At the SevenNet-0 (machine-learned potential) level, ordered Sn₀.₅Si₀.₅O₂ in C2 (-1.5% biaxial strain in the (100) plane) shows an energy relative to the unstrained cell of 1.327 meV/atom and a mean in-plane stress, positive in tension of -0.739 GPa.

At the GGA-PBE level, Cs2ClBr in C2/m (+1.6% biaxial strain in the (001) plane) shows an energy relative to the unstrained cell of 1.300 meV/atom and a mean in-plane stress, positive in tension of 0.306 GPa.

According to r2SCAN meta-GGA, AuAg₉In₂ in Cmmm (+1.6% uniaxial strain along [100]) (remark: doubtful) has an energy relative to the unstrained cell of 1.617 meV/atom.

At the GGA-PBE level, Al₂SnWO₈ in Cm (+1.12% shear strain between [100] and [010]) shows an energy relative to the unstrained cell of 0.270 meV/atom and a shear stress of 0.632 GPa.

At the GGA-PBE level, CuPt-ordered In₀.₅Ga₀.₅P in R3m (-1% biaxial strain in the (0001) plane) shows an energy relative to the unstrained cell of 2.245 meV/atom and a mean in-plane stress, positive in tension of -1.490 GPa.

At the DFT-LDA level, ordered Hf₀.₅Zr₀.₅O₂ in P-4m2 (+1.6% biaxial strain in the (001) plane, other dimensions held) shows an energy relative to the unstrained cell of 10.83 meV/atom and a mean in-plane stress, positive in tension of 9.849 GPa.

According to GGA-PBEsol, BaSrHfZrO₆ in Pmmm (+1% uniaxial strain along [001]) has an energy relative to the unstrained cell of 1.015 meV/atom and a uniaxial stress, positive in tension of 2.311 GPa.

According to Tersoff (force field), ordered Si₀.₅Ge₀.₅ in Ama2 (+1.6% uniaxial strain along [100], other dimensions held) has an energy relative to the unstrained cell of 2.814 meV/atom and a uniaxial stress, positive in tension of 2.636 GPa.

According to GGA-PBEsol, Ru₂RhPt in P3m1 (-1.2% uniaxial strain along [1-100]) has an energy relative to the unstrained cell of 2.655 meV/atom and a uniaxial stress, positive in tension of -5.317 GPa.

At the MACE-MPA-0 (machine-learned potential) level, ordered TiSi₀.₆₂₅Ge₀.₃₇₅ in Pm (+2% uniaxial strain along [010]) shows an energy relative to the unstrained cell of 2.102 meV/atom and a uniaxial stress, positive in tension of 2.214 GPa.

According to GFN1-xTB (tight binding), TiO₂ (titanium dioxide) in P3₁21 (+1% biaxial strain in the (0001) plane) has an energy relative to the unstrained cell of 0.628 meV/atom and a mean in-plane stress, positive in tension of 0.587 GPa.

According to SCAN, cubic scandium nitride (-0.75% biaxial strain in the (001) plane) has an energy relative to the unstrained cell of 2.923 meV/atom and a mean in-plane stress, positive in tension of -4.556 GPa.

According to PET-OMAD-S (machine-learned potential), cubic Ba2BiTaO6 in Fm-3m (-0.8% biaxial strain in the (001) plane) has an energy relative to the unstrained cell of 1.926 meV/atom and a mean in-plane stress, positive in tension of -2.486 GPa.

According to MACE-MPA-0 (machine-learned potential), ordered Ta₀.₅Nb₀.₅N in P-6 (+1.5% shear strain between [11-20] and [1-100]) has an energy relative to the unstrained cell of 0.632 meV/atom and a shear stress of 1.204 GPa.

At the PET-OMAD-S (machine-learned potential) level, HfZr₂N₃ in P-6m2 (+0.5% biaxial strain in the (0001) plane) shows an energy relative to the unstrained cell of 0.940 meV/atom and a mean in-plane stress, positive in tension of 2.566 GPa.

At the SevenNet-l3i5 (machine-learned potential) level, ordered GaP₀.₅As₀.₅ in Pm (+2.4% biaxial strain in the (010) plane, other dimensions held) shows an energy relative to the unstrained cell of 11.88 meV/atom and a mean in-plane stress, positive in tension of 3.422 GPa.

According to MACE-MPA-0 (machine-learned potential), In₄PBi₃ in Amm2 (+1% uniaxial strain along [010]) has an energy relative to the unstrained cell of 0.220 meV/atom and a uniaxial stress, positive in tension of 0.251 GPa.

At the GGA-PBEsol level, NaLaTi2O6 in P4/mmm (+1.6% uniaxial strain along [110], other dimensions held) shows an energy relative to the unstrained cell of 2.627 meV/atom and a uniaxial stress, positive in tension of 4.932 GPa.

At the MACE-MPA-0 (machine-learned potential) level, CdHgPBr in Pmm2 (+1.5% uniaxial strain along [010], other dimensions held) shows an energy relative to the unstrained cell of 1.745 meV/atom and a uniaxial stress, positive in tension of 1.208 GPa.

According to vdW-DF-cx, LiCuZr₄Sb₆ in I-42m (-2% uniaxial strain along [110]) (remark: doubtful) has an energy relative to the unstrained cell of 2.018 meV/atom.

At the DFT-LDA level, cubic strontium titanate in Pm-3m (+2% uniaxial strain along [110]) shows an energy relative to the unstrained cell of 4.418 meV/atom and a uniaxial stress, positive in tension of 6.135 GPa.

At the PET-OMAD-S+D3(BJ) (machine-learned potential) level, BaTiO₃ (barium titanate) in C222₁ (+1.6% biaxial strain in the (001) plane) shows an energy relative to the unstrained cell of 5.752 meV/atom and a mean in-plane stress, positive in tension of 4.399 GPa.

According to rSCAN, an isolated sheet of C (carbon) (+1% uniaxial strain in its plane, at right angles to a shortest lattice vector) (remark: doubtful: the k-mesh, or the interpolation on it, may be too coarse) has an energy relative to the unstrained cell of 1.677 meV/atom and a uniaxial stress, positive in tension of 3.086 N/m.

At the r2SCAN meta-GGA level, Cd₅HgSe₃Te₃ in Cm (+1% uniaxial strain along [100]) shows an energy relative to the unstrained cell of 0.367 meV/atom and a uniaxial stress, positive in tension of 0.407 GPa.

According to PET-MAD-S 1.6 (machine-learned potential), Ta₂WMo₂ in C2/m (+1.5% biaxial strain in the (001) plane) has an energy relative to the unstrained cell of 6.786 meV/atom and a mean in-plane stress, positive in tension of 4.386 GPa.

According to GGA-PBEsol, Bi₂Sb in C2/m (-1% uniaxial strain along [001]) has an energy relative to the unstrained cell of 0.402 meV/atom and a uniaxial stress, positive in tension of -0.366 GPa.

According to DFT-LDA, ZrTi₂GeO₈ in P2 (+3% uniaxial strain along [010]) has an energy relative to the unstrained cell of 5.204 meV/atom and a uniaxial stress, positive in tension of 4.898 GPa.

According to PET-OMat-S (machine-learned potential), TaVO₅ in P2₁/m (+1% uniaxial strain along [100], other dimensions held) has an energy relative to the unstrained cell of 0.699 meV/atom and a uniaxial stress, positive in tension of 1.571 GPa.

At the rigid-ion Morse (force field) level, γ-Ca2SiO4 in Pnma (-3% biaxial strain in the (001) plane) shows an energy relative to the unstrained cell of 11.21 meV/atom and a mean in-plane stress, positive in tension of -4.499 GPa.

According to GGA-PBE, InGaAlSb₃ in P3m1 (+2% uniaxial strain along [1-100], other dimensions held) has an energy relative to the unstrained cell of 2.970 meV/atom and a uniaxial stress, positive in tension of 1.471 GPa.

At the Stillinger-Weber (force field) level, Cd4HgSe2Te3 in Imm2 (-1% biaxial strain in the (100) plane) shows an energy relative to the unstrained cell of 1.687 meV/atom and a mean in-plane stress, positive in tension of -0.861 GPa.

At the MACE-MPA-0 (machine-learned potential) level, ordered In₀.₅Ga₀.₅N in Cm (-2.25% biaxial strain in the (010) plane) shows an energy relative to the unstrained cell of 11.20 meV/atom and a mean in-plane stress, positive in tension of -5.794 GPa.